crystal	case	functional	smallest bonded Al–Ni distance [Å]	maximum Al–Ni bond length [Å]	length of the shortest aluminum–aluminum bond [Å]	maximum Al–Al bond length [Å]	Al–F(ads) bond length [Å]
clean NiAl(110) slab	surface Al atom (bonded to 6 Ni and 4 Al, and to F of the adsorbate; 0.1 Å above the adsorbate-free surface's top heavy atom) beside intact adsorbed SiMe3F, adsorbed at an areal density of 1.08/nm²	r²SCAN+rVV10	2.50	2.65	2.87	3.01	2.07